Calculated properties

With PBEsol, we obtain for NbCu2 (P6/mmm) an average volume per atom of 13.3 Å³ per atom. With LDA, we obtain for BaMgAsH (P3m1) (remark: doubtful) a CBM effective mass of 0.28 m₀. With HSE06, we obtain for BeHgMgS3 (Imm2, No. 44) (biaxial ε_∥ = -3%, (001) plane) (remark: without LO-TO splitting) an ω_max(Γ) of 567 cm-1. With PBEsol+D3, we obtain for LiSb3O4Br2 (Amm2) a hole conductivity effective mass (directional harmonic mean) of 0.705 m₀.